{"formula": "an O vacancy with added NH near the interface of amorphous HfO2 on amorphous SiO2", "case": "1.2 Å into the amorphous HfO2 from interface 1", "xc": "HISS", "remark": "one site in one model; a metastable level in HSE06; the passivant doesn't stay bonded at the defect; the defect moves or rebonds away from this site; includes a wider rearrangement of the stack; an unsure charge correction; the same calculation in HSE06 missed its lab check", "transition level above valence band of amorphous HfO2 (+4/+3) [eV]": 2.45}